orthorhombic W4Mn3Cr5Ge2Si2 (Fmm2) was studied in DFT (LDA) (remark: doubtful: it includes the strain energy of another functional's geometry), where its formation enthalpy equals 0.00 eV per atom.

Within WC, the tetragonal Cu4As (110) surface (I4/m) (film thickness 12.3 Å) (remark: doubtful: it includes the strain energy of another functional's geometry) is found to have a surface energy σ of 1.52 J/m2.

Co2Pd3Si10 (Immm) was studied in PET-OMat-S (machine-learned potential), where its highest Γ-point phonon frequency of the simulation cell equals 369.1 cm⁻¹.

The point defect Al(Ti)^0 in tetragonal TiAl3N4 (I4/mmm) (40 atoms/cell) was studied in DFT-PBEsol, where its mean density of states in a window of roughly ±0.4 eV centred on EF equals 0.231 states/eV per atom.

VTiSi4 (F222) was studied in DFT-HSE06 (remark: doubtful: it includes the strain energy of another functional's geometry), where its formation enthalpy equals -0.54 eV per atom.

Within DFT-HSE06, Ta2Co3Ni3Al4 (I4/mmm) is found to have a mean density of states in a window of roughly ±0.4 eV centred on EF of 0.462 states/eV per atom and an alloy formation enthalpy from the P4/mmm parent compounds TaCo3Al2 and TaNi3Al2 of 25.39 meV per atom.

the monoclinic MgBi2O4 (010) surface (C2/m) (film thickness 8.4 Å) was studied in DFT (LDA) (remark: doubtful: it includes the strain energy of another functional's geometry), where its surface energy σ equals 1.02 J/m2.

A neutral O vacancy (site 3 of 4) in CaCuW2O8 (P-1) (36-atom cell) was studied in DFT-r2SCAN, where its calculated maximum bandgap in the neighbourhood of the Fermi energy equals 1.001 eV and its calculated occupied-unoccupied gap equals 0.118 eV.

Within HSE12s, the (111) surface of Pd6Ag2B (Fm-3m) (9.3 Å film) (remark: doubtful: it includes the strain energy of another functional's geometry) is found to have a surface energy σ of 1.04 J/m2.

Within DFT-r2SCAN, a neutral As vacancy (site 3 of 4) in Ga3PAs2 (Pm) (24-atom cell, from the pure elements) is found to have a defect formation energy of 3.45 eV.

Within DFT-PBEsol, the point defect Pd(Si) (site 2 of 2) in beta-FeSi2 (1 in every 16 substituted) is found to have a substitution energy of 2.14 eV.

the tetragonal MgY2Sc (110) surface (P4mm) (film thickness 12.4 Å) was studied in DFT-PBEsol, where its work function φ equals 3.22 eV.